PBE0 gives monoclinic AuBi2CuS4 in Pm, monoclinic (remark: doubtful: the step to a band edge, which was taken from another method's bands, may not hold here) a calculated band gap of 1.40 eV. LAK predicts that HfGe2 in Cmcm (+0.5% biaxial strain in the (001) plane) has a calculated band gap of 0.00 eV. Experiment gives unstrained HfGe2 (Cmcm) a band gap of 0 eV (a metal, no gap). HSE06@PBE predicts that RbLiF2 in C2/c (+2.4% uniaxial strain along [100]) has a calculated band gap of 8.58 eV. DFT (LDA) predicts that VN in Fm-3m (on the lattice of NbN) has a calculated band gap of 0.00 eV. As measured, unstrained VN (NaCl type, Fm-3m) has a band gap of 0 eV (a metal, no gap).